{"compound": "orthorhombic GaLaO3", "system": "T = 600 K", "method": "DFT (r2SCAN)", "median MFP of heat-carrying phonons [nm]": 8.6, "median speed of heat-carrying phonons [km/s]": 2.9, "τ_median of heat-conducting phonons [ps]": 2.9}
{"compound": "rhombohedral HoKS2", "space_group": "R-3m", "system": "electrons", "method": "hybrid DFT (HSE06)", "Seebeck coefficient α for a doping density of 1e+18/cm³ at 900 K [uV/K]": -676, "Seebeck coefficient α for a doping density of 1e+19/cm³ at 900 K [uV/K]": -478, "Seebeck coefficient α for a doping density of 1e+20/cm³ at 900 K [uV/K]": -284, "Seebeck coefficient α for a doping density of 1e+21/cm³ at 900 K [uV/K]": -116}